Computed values

| compound | symmetry | system | method | remark | result |
|---|---|---|---|---|---|
| CuLa2N3 | Immm, #71 | - | r²SCAN | - | density of states within about 0.2 eV of the Fermi level 0.495 states/eV per atom; largest spin moment on one atom 0.151 μB |
| CuCo4Ti | F-43m, #216 | at the lattice parameters of TiCo4Pt | revTPSS | doubtful | density of states within about 0.2 eV of the Fermi level 1.175 states/eV per atom; spin polarisation near the Fermi level -66.55 %; largest spin moment on one atom 1.426 μB |
| NiCuRu4Ta2 | P4/mmm, #123 | - | GGA-PBEsol | - | density of states within about 0.2 eV of the Fermi level 0.826 states/eV per atom |
| Ir2Mo5Ti | P-4m2, #115 | ε = +4.5% along [100], all other strain components zero | GGA-PBEsol | - | density of states within about 0.2 eV of the Fermi level 1.097 states/eV per atom; energy relative to the unstrained cell 43.58 meV/atom; uniaxial stress, positive in tension 19.67 GPa |
| PtCo2V3 | P4/mmm, #123 | - | AM05 | - | density of states within about 0.2 eV of the Fermi level 1.093 states/eV per atom |
| B2 PdAl | Pm-3m | - | optB88-vdW | - | density of states within about 0.2 eV of the Fermi level 0.321 states/eV per atom; mean Fermi velocity 10.50 10⁵ m/s |
| AlIr6Zr | P4/mmm, #123 | - | GGA-PBEsol | - | density of states within about 0.2 eV of the Fermi level 0.854 states/eV per atom; shear modulus (Hill average) 135.7 GPa; Young's modulus (Hill average) 353.9 GPa; elastic constant C11 405.8 GPa; elastic constant C12 244.6 GPa; elastic constant C13 251.5 GPa |
| Sn3PbAg2Ca2 | Cm, #8 | under 0.5 GPa pressure | PBEsol+D3(BJ) | - | density of states within about 0.2 eV of the Fermi level 0.327 states/eV per atom |